DFT results

1. GaBa₃O₄F [I4/mcm]: HSE theoretical smallest direct gap 5.798 eV
2. AlWBa₂O₆ [Fm-3m]: r²SCAN formation energy -2.9 eV/atom
3. Cu₂AgPSe₄ [I-42m]: r²SCAN hole mass (harmonic mean over directions) 0.209 m_e
4. Au₂GeSe₃ [Cmc2₁]: r2SCAN+D3(BJ) mean electron effective mass 0.34 m_e